Formula & Symmetry & System & Method & Remark & Result \\
\hline
NO$_{2}$Br & Pmmn, #59 & - & r2SCAN+D4 & - & formation energy -0.08 eV per atom \\
Mg2Pd3CuBi3 & P3m1 & - & r2SCAN+rVV10 & - & mass per unit volume 9.24 g/cc; E$_{coh}$ 3.49 eV per atom; electronic density of states at the Fermi level N(E$_{F}$) 0.372 per eV per atom \\
LiNb$_{2}$O$_{5}$ & Cmcm, #63 & - & r2SCAN meta-GGA & - & lowest of the three principal plasma energies 0.25 eV; flat-surface solar absorptance 64 %; quasi-static Q$_{LSPR}$ (−ε$_{1}$/ε$_{2}$) at 633 nm 0.00; reflectivity at 633 nm 49 %; T$_{vis}$ (daylight, 10 nm thick film) 96 %; absolute reflectance anisotropy between polarizations at 633 nm 58 points \\
Cs$_{4}$ZrTe$_{3}$Se & Pnma, #62 & gap: HSE06 & the Bethe-Salpeter equation (on r2SCAN's bands) & - & S$_{1}$ exciton binding energy (BSE) 1.155 eV; first bright exciton energy above S$_{1}$ 223 meV; energy of the first non-dark singlet exciton relative to the lowest singlet 5 meV; total oscillator strength of the first bright excitonic transition 0.06 per nm³; oscillator strength of the first bright exciton along its strongest polarization direction 0.2 per nm³; E(S$_{1}$) − E(T$_{1}$) 205.8 meV \\
n = 2 Ruddlesden–Popper Sr$_{3}$Ti$_{2}$O$_{7}$ & - & - & r2SCAN meta-GGA & - & magnetic moment 0.00 μB per atom \\
Na$_{2}$CuSbCl$_{6}$ & R3, #146 & - & r2SCAN+rVV10 & - & cell volume per atom 24.8 A^3/atom \\
SrGaAl & P6$_{3}$/mmc, #194 & - & r2SCAN meta-GGA & - & calculated bandgap energy 0.00 eV \\
LuAlF6 & R-3 & - & HSE06 hybrid DFT & - & calculated E$_{g}$^dir 9.80 eV \\
tetragonal LiYO$_{2}$ & I4$_{1}$/amd, #141 & - & DFT (PBEsol) & without LO-TO splitting & maximum zone-center phonon frequency (no LO-TO splitting) 502 cm⁻¹ \\
NaTl$_{2}$InF$_{6}$ & Fm$\bar{3}$m, #225 & - & HSE06 hybrid DFT & - & formation energy -2.40 eV per atom \\
silicon mononitride & Cmc2$_{1}$, #36 & - & r2SCAN meta-GGA & - & electron Fröhlich coupling constant α 0.77; large-polaron binding energy E$_{p}$ (electrons) 83.2 meV; hole Fröhlich coupling constant α 0.79; large-polaron binding energy E$_{p}$ (holes) 86.8 meV; clamped-ion dielectric constant ε$_{∞}$ for polaron modeling 4.68; total (electronic + ionic) dielectric constant used for polaron modeling 7.6 \\
trisodium orthoborate & Cmc2$_{1}$, #36 & - & DFT (PBEsol) & - & high-frequency dielectric constant 2.51; lowest optical phonon frequency at Γ 91 cm⁻¹; highest optical phonon frequency for q → 0 including the nonanalytic term 1316 cm⁻¹; inverse effective dielectric constant (1/ε$_{∞}$ − 1/ε_0) 0.274 \\
LiTlC$_{4}$ & Immm, #71 & - & r2SCAN+rVV10 & - & bandwidth of hyperbolic dispersion 2.09 eV; metric chroma (C*) 2; CIE 1976 lightness (L*) 84; CIELAB a* -1; b* 2; lowest of the three principal plasma energies 1.42 eV \\
Rb$_{4}$Na$_{2}$Zn$_{2}$O$_{5}$ & C2/m, #12 & - & an optimally tuned hybrid (PBE-based, with a spin-orbit correction) & - & min. direct gap minus E$_{g}$ (optimally tuned hybrid DFT) 0.00 eV \\
Rh4GeP & P4/mmm & - & r2SCAN meta-GGA & - & cell volume per atom 14.7 A^3/atom \\
YIr$_{2}$Si$_{2}$ & I4/mmm, #139 & - & DFT (PBEsol) & - & mass per unit volume 10.89 g/cc; electronic density of states at the Fermi level N(E$_{F}$) 0.39 per eV per atom \\